Calculated properties

FeLiP in P4/nmm, neutral vacant lithium site, 24-site supercell
functional: DFT-LDA
density of states within about 0.4 eV of the Fermi level: 0.693 states/eV per atom

Al9Nb3Ti4 in P4/mmm
functional: r²SCAN
density of states within about 0.4 eV of the Fermi level: 0.582 states/eV per atom

B20 manganese monosilicide in P213, neutral vacant manganese site, 32-site supercell
functional: r²SCAN
density of states within about 0.4 eV of the Fermi level: 0.441 states/eV per atom
spin polarisation near the Fermi level: -27.47 %
net spin moment of the cell: 29.19 μB
largest spin moment on one atom: 2.489 μB

L10 PtPd
functional: GGA-PBE
remark: doubtful
density of states within about 0.4 eV of the Fermi level: 1.537 states/eV per atom

LuNbSe4 in P-6m2, Ta substituting for Nb, under -1% of biaxial strain in the (0001) plane, 1 in 4
functional: vdW-DF-cx
remark: doubtful
density of states within about 0.4 eV of the Fermi level: 0.738 states/eV per atom

TiVO4 in Cmmm
functional: BLYP
density of states within about 0.4 eV of the Fermi level: 0.442 states/eV per atom
spin polarisation near the Fermi level: 96.10 %
largest spin moment on one atom: 0.971 μB

Ni3CoSi8 in Pmmm, gallium on the silicon site (next to 4 Ni), site fraction 1/16
functional: GGA-PBE
density of states within about 0.4 eV of the Fermi level: 0.177 states/eV per atom

ordered Si0.5Sn0.5 in P3m1, aluminum on the silicon site (site 2 of 4), with 25% aluminum
functional: GGA-PBE
density of states within about 0.4 eV of the Fermi level: 0.212 states/eV per atom